Simulation summary

Formula, Case, Functional, Remark, Reverse activation barrier from the separately adsorbed products [eV]
the reaction BH* → B* + H* on Mo(110) precovered with 8.9 Cl per nm², 1.12 nm² cell, r2SCAN+rVV10//rev-vdW-DF2, "the same calculation in rev-vdW-DF2 missed its lab check on clean surfaces' barriers; the surface itself rearranges; the layer rearranges into a higher form than its reference, and a lower one may exist; an adsorbed atom has sunk below the surface; the barrier may be too high, as the path starts above the reactants' lowest state", 0.48